DFT results

Compound	Space group	Case	Theory	Remark	Result
amorphous SiO2 with 4.1 OH per nm²	-	band of the symmetric C-H stretch of CH2 bonded to two C (one mode per cell) at the reacting site before the step O-H* + O-Ru(EtCp)* → (O)2Ru* + EtCpH (earlier: Ru(EtCp)(dmpd) binds at O-H and loses dmpd as Hdmpd; dmpd = 2,4-dimethylpentadienyl), 1.5 nm² cell	r2SCAN+rVV10	such values missed their lab check in r2SCAN+rVV10; one small patch, and a learned potential made the glass	ν̃_harm 2988 cm-1; anharmonic frequency (Morse estimate) 2859 cm-1; ω_harm (D in place of H) 2178 cm-1
HfO2	Pca21	C on O's site next to F on O's site, charge +1, at a 3-fold site of O, C1 symmetry, local vibrational mode: the only one, an asymmetric Hf-C-Hf stretch	RPBE at r2SCAN's lattice	its lab check passed, but had no case like this; the structure may be metastable in r2SCAN; may lie within the host's longitudinal optical band	vibrational wavenumber in the harmonic approximation using a cell with 96 sites and a single k point 828 cm-1
bare Mo(110)	-	band of the C-H stretch of CH2 bonded to C and three Mo (the lower in wavenumber of 2 such; one mode per cell) at the reacting site after the step Et* → CH2=CH2* + H* (earlier: Et is adsorbed alone), 1.1 nm² cell	PBEsol	such values missed their lab check in r2SCAN+rVV10; the product may have lower forms	ν̃_harm 2316 cm-1
amorphous InGaZnO4 surface carrying 6.9 × 10¹⁴ OH/cm²	-	band of the bend of OH bonded to Ga and In (the 3rd highest in wavenumber of 4 such; one mode per cell) at the reacting site before the step O-SiH2(NEt2)* + H2O → O-SiH2(OH)* + HNEt2 (earlier: SiH2(NEt2)2 binds at O-H and loses NEt2 as HNEt2), 1.2 nm² cell	PBEsol	such values missed their lab check in r2SCAN+rVV10; one small patch, and a learned potential made the glass	ν̃_harm 795 cm-1
bare ruthenium (0001) substrate	-	band of the skeletal bend at N bonded to two C and two Ru (mixed with the rock of CH3 bonded to N; the higher in wavenumber of 2 such; one mode per cell) at the reacting site before the step SiMe3* → SiMe2* + Me* (earlier: SiMe3(NMe2) dissociates at its bond to NMe2), 1.0 nm² cell	rev-vdW-DF2	such values missed their lab check in r2SCAN+rVV10	ν̃_harm 500 cm-1
otherwise hydrogen-covered silicon (110) face	-	band of the Ge-H stretch of GeH2 bonded to Ge and Si (2 modes per cell) at the reacting site after the step Ge2H6(g) → Ge2H5* + H* (at two bonded surface atoms (bare Si and bare Si)), 1.3 nm² cell	r2SCAN+rVV10	the product may have lower forms	intensity-weighted average harmonic wavenumber 2117 cm-1; anharmonic frequency (Morse estimate) 2039 cm-1; ω_harm (D in place of H) 1506 cm-1
bare Ir(111)	-	band of the symmetric Ru-C stretch of CH bonded to two C and Ru (one mode per cell) at the reacting site after the step RuCp2 → Ru(C5H5)* + C5H5*, 1.0 nm² cell	r2SCAN+rVV10	such values missed their lab check in r2SCAN+rVV10; the product may have lower forms	ν̃_harm 313 cm-1; ω_harm (D in place of H) 301 cm-1
AlN(10-10) passivated with one NH2 group on every outermost Al and one H atom on every outermost N	-	band of the N-C stretch of CH3 bonded to N (mixed with the N-C stretch of CH2 bonded to C and N; C-C stretch of CH3 bonded to C; the highest in wavenumber of 3 such; one mode per cell) at the reacting site after the step N-H* + Hf(NEtMe)4 → N-Hf(NEtMe)3* + HNEtMe, 0.9 nm² cell	PBEsol	the product may have lower forms	ν̃_harm 1141 cm-1
TiN(111), with a full layer of O in the places of the next N, and H on one O in three	-	band of the bend of OH bonded to three Ti (2 modes per cell) at the reacting site before the step O-H* + SiMe3(NMe2) → O-SiMe3* + HNMe2, 0.9 nm² cell	r2SCAN+rVV10	such values missed their lab check in r2SCAN+rVV10; an idealized termination	intensity-weighted average harmonic wavenumber 624 cm-1; ω_harm (D in place of H) 485 cm-1
fully OH-covered Si-face 4H-SiC(0001) surface (one OH on each surface Si)	-	band of the O-H stretch of hydrogen-bonded OH bonded to Hf and Si (one mode per cell) at the reacting site after the step O-H* + HfCl4 → O-HfCl3* + HCl, 1.0 nm² cell	rev-vdW-DF2	an idealized termination; the product may have lower forms	ν̃_harm 3363 cm-1
Ge	-	P–Sn defect pair (PGe–SnGe), at the measured lattice, charge +1, C3v symmetry, local vibrational mode: the 2nd highest of 2	r2SCAN	-	ν_harm 340 cm-1; vibrational wavenumber in the harmonic approximation using a cell with 64 sites and a single k point 342 cm-1
β-phase Si3N4 (0001) surface with areal densities of 6.0 NH2/nm² and 6.0 NH/nm²	-	band of the scissor of NH2 bonded to Hf and Si (3 modes per cell) at the reacting site after the step N-H* + HfCl4 → N-HfCl3* + HCl, 1.5 nm² cell	r2SCAN+rVV10	such values missed their lab check in r2SCAN+rVV10; the product may have lower forms	intensity-weighted average harmonic wavenumber 1562 cm-1; ω_harm (D in place of H) 1156 cm-1
wurtzite GaN	P63mc	B on Ga's site next to P on N's site, charge 0, Cs symmetry, local vibrational mode: the highest of 7	r2SCAN	-	ν_harm 838 cm-1; ω_harm (defect B: ¹¹B → ¹⁰B) 867 cm-1